CoCuSbP in P3m1, +2% biaxial strain in the (11-20) plane, other dimensions held | LDA | near-Fermi-level density of states (DOS, window half-width ≈ 0.2 eV) 0.531 states/eV per atom | mean carrier speed at the Fermi energy 5.012 10⁵ m/s | strain energy 9.884 meV/atom | mean in-plane normal stress in the tension-positive convention 5.000 GPa
monoclinic Ti3IrSi4 in Pm, no. 6 | r2SCAN | near-Fermi-level density of states (DOS, window half-width ≈ 0.2 eV) 0.489 states/eV per atom
orthorhombic Cu2GeSe3 in Imm2, -1% biaxial strain in the (001) plane | r2SCAN | near-Fermi-level density of states (DOS, window half-width ≈ 0.2 eV) 0.119 states/eV per atom | strain energy 1.161 meV/atom | mean in-plane normal stress in the tension-positive convention -0.804 GPa
trigonal divanadium nitride in P-3m1, no. 164 | WC | near-Fermi-level density of states (DOS, window half-width ≈ 0.2 eV) 0.574 states/eV per atom | mean carrier speed at the Fermi energy 3.934 10⁵ m/s
trigonal SnSi5 in P3m1, no. 156, fixed GeSi5 cell | PBEsol | near-Fermi-level density of states (DOS, window half-width ≈ 0.2 eV) 0.116 states/eV per atom | GH 41.79 GPa | Young's modulus (Voigt–Reuss–Hill average) 111.2 GPa | C11 164.7 GPa | C12 90.94 GPa | C13 69.31 GPa
orthorhombic Ba2InBi in Amm2, no. 38, sheared by +3.6% between the [100] and [001] axes | revPBE+D3(BJ) | near-Fermi-level density of states (DOS, window half-width ≈ 0.2 eV) 0.620 states/eV per atom | mean carrier speed at the Fermi energy 3.128 10⁵ m/s
MoReS4, freestanding sheet, under an in-plane biaxial strain of +1.5% | LDA | near-Fermi-level density of states (DOS, window half-width ≈ 0.2 eV) 0.714 states/eV per atom
trigonal SnCd2SeTe2 in P3m1, no. 156 | LDA | near-Fermi-level density of states (DOS, window half-width ≈ 0.2 eV) 0.148 states/eV per atom
WPdGe in P4/nmm | LDA | near-Fermi-level density of states (DOS, window half-width ≈ 0.2 eV) 0.620 states/eV per atom
tetragonal ReMoO6 in P4/mmm, no. 123, +1% [100] uniaxial strain | PBEsol | near-Fermi-level density of states (DOS, window half-width ≈ 0.2 eV) 0.158 states/eV per atom | strain energy 2.470 meV/atom | uniaxial stress (+ tensile, − compressive) 5.869 GPa
orthorhombic WMoN2 in Pmm2, no. 25, +2% [100] uniaxial strain | r2SCAN (remark: doubtful: the average over energy may be far from the value at the Fermi level itself, and can even change the other way) | near-Fermi-level density of states (DOS, window half-width ≈ 0.2 eV) 0.525 states/eV per atom
monoclinic Zr2Ti3N5 in C2/m, no. 12 | LDA | near-Fermi-level density of states (DOS, window half-width ≈ 0.2 eV) 0.384 states/eV per atom